Simulation summary

Compound; Case; Theory; Remark; O 1s core-level shift relative to the same atom in the defect-free structure [eV]; O 1s core-level shift in the initial-state approximation, with respect to the same atom in the absence of the defect [eV]; Core-hole screening contribution to the O 1s shift with respect to the same atom in the absence of the defect [eV]
Al2O3/Si(001); "O atom (bonded to 3 Al at 1.87 to 1.90 Å; 5.0 Å from the defect's centre; 4.5 Å into the amorphous Al2O3 from the other interface) at an O vacancy (charge +2; 6.7 Å into the amorphous Al2O3 from the interface) in a stack"; PBEsol ΔSCF on HSE06 geometries; "atoms' shifts narrowly missed their lab check; one small model of the interface; includes a wider rearrangement of the stack; atoms move off their sites; a final state kept from drawing electrons into an empty level"; 2.27; 2.51; -0.24